compound	symmetry	case	functional	remark	result	experiment
a-Sb15Se54S31	-	-	r²SCAN+rVV10	-	mean coordination number (MCN) 2.181; formation energy per atom (E_form) -0.003 eV atom⁻¹	-
NaHgAs	Fddd	-	r²SCAN+rVV10	-	abs(C_Q) for Hg 681 MHz; highest ν_NQR(Hg) 344 MHz	-
rhombohedral LaAlO3	R-3c	N on O's site next to Sr on La's site	PBE0	-	metastable (0/-) defect level above the top of the valence band 1.88 eV	-
Zr4V4Ni3Ru	Amm2	-	r²SCAN + spin-orbit coupling	-	anisotropy constant K 0.042 MJ/m³; magnetic anisotropy energy (MAE) 0.025 meV per magnetic atom	-
AuTe2I	Pmma	-	r²SCAN+rVV10	-	V_zz at the Au nucleus 17.9 ×10²¹ V/m²; EFG asymmetry parameter η at the Au site 0.32; abs(C_Q) for Au 237 MHz; highest ν_NQR(Au) 121 MHz	-
Cu2MoTe4	I-42m	electrons as charge carriers	HSE06 + spin-orbit coupling	-	thermoelectric power at 900 K and a carrier density of 1e+18 cm⁻³ 104 uV/K; thermoelectric power at 900 K and a carrier density of 1e+19 cm⁻³ -424 uV/K; thermoelectric power at 900 K and a carrier density of 1e+20 cm⁻³ -369 uV/K; thermoelectric power at 900 K and a carrier density of 1e+21 cm⁻³ -190 uV/K	-
Na3LiNiRuO6	C2	-	DFT (r2SCAN)	-	paramagnetic Curie–Weiss temperature -25 K	-
La4NiCu3	Pmm2	-	DFT (r2SCAN)	-	on-site magnetic moment m_Ni 0.07 μB	-
YCo9Zn2	P4/mbm	-	r²SCAN + spin-orbit coupling	-	Y orbital moment for magnetization along the c axis -0.015 μB; orbital moment μ_L of Y for spins parallel to the a axis -0.022 μB	-
Ba2GaNbO6	Fm-3m	H interstitial (H_{i}), in the growth that favours it most	r²SCAN with HSE06 band edges	-	formation energy with the Fermi level at midgap 0.92 eV	-
montroydite (HgO)	Pnma	-	r²SCAN+rVV10	-	V_zz at the Hg nucleus -58.0 ×10²¹ V/m²; EFG asymmetry parameter η at the Hg site 0.28; abs(C_Q) for Hg 543 MHz; highest ν_NQR(Hg) 275 MHz	-
RbSmS2 (10-14) on top of BiNbO4 (100)	-	-	r²SCAN+rVV10 with HSE06 band edges	4f levels left out; this method missed its lab check	conduction-band offset (RbSmS2 minus BiNbO4) 0.68 eV	-
Zr6FeCo	Amm2	-	DFT (r2SCAN)	-	paramagnetic Curie–Weiss temperature 275 K	-
Bi2OS2 (001) on top of WSe2 (0001)	-	-	r²SCAN+rVV10 with HSE06 band edges	-	valence-band offset (Bi2OS2 minus WSe2) -0.25 eV; conduction-band offset (Bi2OS2 minus WSe2) -0.99 eV	-
Ca5Sn2Sb	I4/mcm	121Sb Mössbauer spectrum	DFT (r2SCAN)	-	quadrupole coupling eQV_zz at the Sb site -0.17 mm/s; V_zz at the Sb nucleus 0.39 ×10²¹ V/m²	-
Ra2LaPtO6	Fm-3m	-	hybrid DFT (HSE06)	-	largest sphere-integrated Pt moment magnitude 0.46 μB	-
Li3Co2Fe2O8	P-1	-	r²SCAN+U	-	Co–O nearest-neighbor distance 1.87 angstrom; Fe–O nearest-neighbor distance 2.00 angstrom; Li–O nearest-neighbor distance 2.07 angstrom	-
Ca2Rh3IrSb4	P-4m2	-	DFT (r2SCAN)	-	modulus of elasticity in shear 23.3 GPa; Young's modulus 65.2 GPa; elastic anisotropy (universal index) 0.95	-
Sr2PbO4-type Cd2SnO4	-	-	r²SCAN + spin-orbit coupling	The undoped crystal's own electrons and holes change the coefficient by 10 μV/K or more up to 10¹⁸ per cm³ at 900 K, and the second set's often at heavier doping and lower temperature too. Those values hang on the gap, and on giving electrons and holes the same relaxation time. r2SCAN usually makes a gap too narrow. HSE06 gives these bands a gap of 2.05 eV	Seebeck coefficient S (undoped, DOS scattering, 600 K) -865 uV/K	-
Sc6FeIn2	P-62m	-	r²SCAN + spin-orbit coupling	-	Fe orbital moment for magnetization along the c axis 0.047 μB; orbital moment μ_L of Fe for spins parallel to the a axis 0.045 μB	-
Y2FeIn	P4/mmm	-	DFT (r2SCAN)	-	T_C 527 K; T_ord (mean field) 705 K; paramagnetic Curie–Weiss temperature 705 K	-
Lu/AlN (10-10) interface	-	-	DFT (r2SCAN)	-	specific interfacial energy 0.35 J m-2	-
LaFeAsO	P4/nmm	-	r²SCAN shifted to the HSE06 gap	-	long-wavelength index of refraction 3.19; ε_inf 10.3; RI at 589 nm 4.17; optical anisotropy Δn in the long-wavelength limit 0.736; optical birefringence at 589 nm 2.166; photon energy at which the direct absorption coefficient reaches 1 μm⁻¹ 1.32 eV	-
Co2Ni2Ir	C2/m	-	r²SCAN + spin-orbit coupling	-	orbital moment of Co with magnetisation in the [0.12 0 1] direction 0.102 μB; orbital moment of Ni with magnetisation in the [0.12 0 1] direction 0.035 μB; orbital moment of Ir with magnetisation in the [0.12 0 1] direction 0.115 μB; orbital moment of Co with magnetisation in the [1 0 0.86] direction 0.099 μB; orbital moment of Ni with magnetisation in the [1 0 0.86] direction 0.046 μB; orbital moment of Ir with magnetisation in the [1 0 0.86] direction 0.116 μB	-
Sc4In2O9	P-3c1	Mg on In's site, in the growth that favours it most	r²SCAN with HSE06 band edges	further charges may be stable	formation energy with the Fermi level at midgap 0.05 eV	-
Y2Fe2RhIr2B4	Fmmm	-	DFT (r2SCAN)	-	V_zz at the Fe nucleus -0.73 ×10²¹ V/m²; EFG asymmetry parameter η at the Fe site 0.65	-
BaNb2O6	Pbam	La on Ba's site, in the growth that favours it most	r²SCAN with HSE06 band edges	further charges may be stable	charge-state +1 formation energy (E_F at the VB maximum) -2.94 eV	-
La2AuGe3	Fmmm	gold-197 Mössbauer spectra	DFT (r2SCAN)	-	quadrupole splitting ΔE_Q of Au 0.94 mm/s; V_zz at the Au nucleus 8.82 ×10²¹ V/m²; EFG asymmetry parameter η at the Au site 0.06	-
tetragonal BaTiO3	P4mm	on the r2SCAN structure	G0W0@r²SCAN	-	computed E_g 3.34 eV	band gap = 3.3 eV (perovskite, approximate)
TlC4O2F2	P-1	holes	r²SCAN + spin-orbit coupling	-	maximum PF/τ at 600 K 19 ×10¹⁰ W/(m K² s)	-
TaFeRhAl	F-43m	-	r²SCAN + spin-orbit coupling	-	Fe orbital moment for magnetization along the c axis 0.043 μB; Rh orbital moment for magnetization along the c axis 0.020 μB; orbital moment μ_L of Rh for spins parallel to the a axis 0.006 μB	-
Sr2Rh4IrSn3	P-4m2	-	DFT (r2SCAN)	-	V_zz at the Ir nucleus 8.85 ×10²¹ V/m²; EFG asymmetry parameter η at the Ir site 0.00	-